Calculated properties

When the reaction AsH2C(CH3)3(g) → AsHC(CH3)3* + H* (dissociative adsorption; AsHC(CH3)3 goes to the Ga atom and H to the As atom) at two bonded surface atoms (bare Ga and bare As) on clean GaAs(110) (1.35 nm² cell) is calculated with r²SCAN+rVV10, the d(As–Ga) at the TS (bond formed) is 2.46 Å, the d(H–As) at the TS (bond formed) is 1.76 Å, the transition-state interatomic distance of the As–H bond broken in the reaction is 1.89 Å and the lower bound on ν‡ (imaginary mode, absolute value) is 666 cm⁻¹.